Simulation summary

Ce2AsO2 (space group P-3m1), interstitial He by r2SCAN → binding energy of one added He atom -0.65 eV, volume that one added He atom takes up 2.2 Å³, change of the cell's net moment with one He atom added 0.06 μB
CuAl₃O₆ (space group Cm) by r2SCAN → computed band gap 1.23 eV
AgIn₂₃Sb₈S₄₈ (space group Pm) by HSEsol → computed band gap 0.98 eV
Ca₂₃HgSb₈(BO₃)₈ (space group P6̄m2), (112̄2) face by r2SCAN (remark: perhaps lowered by a distortion) → surface energy 1.11 J/m2
CaMg₃S₄ (space group R3̄m) by r2SCAN → volume 18.9 Å³/atom
TcFe₂Pd₅ (space group I4/mmm) by r2SCAN → volume 14.3 Å³/atom
RbSbS₃ (space group Pca2₁) by r2SCAN+rVV10 → formation energy -0.66 eV/atom
Nd7B8C8Te2SeS2 (space group P1) by r2SCAN+rVV10 → elongation of the equilibrium shape 1.01, flatness of the equilibrium shape 3.52, share of the equilibrium shape on its main form of face 58 %, mean surface energy of the equilibrium shape 0.80 J/m², formation energy of a 5 nm particle -0.822 eV per atom, sphericity of the equilibrium shape 0.71
In17N12 (space group R3m) by r2SCAN+rVV10, with faces that a learned potential relaxed and DFT didn't → formation energy of a 5 nm particle, from slabs that a learned potential relaxed and DFT didn't 0.044 eV per atom
Ca₂Al₂SiO₇ (space group P2₁2₁2₁) by an estimate of Ce³⁺'s light (r2SCAN+U ΔSCF and a learned potential's force constants) → estimated Stokes shift of Ce³⁺ 0.30 eV, estimated width of each of Ce³⁺'s two emission bands at 300 K 225 meV
Mo₂AlC (space group P6̄m2) by r2SCAN → computed band gap 0.00 eV
RbLiO (space group Cmce) by G₀W₀@r2SCAN → computed band gap by G0W0 5.05 eV